First-principles data

ZnSn<sub>2</sub>CdO<sub>4</sub> (Imm2), at the lattice parameters of MgSn<sub>2</sub>ZnO<sub>4</sub> by evGW0@r²SCAN → calculated bandgap energy 1.7 eV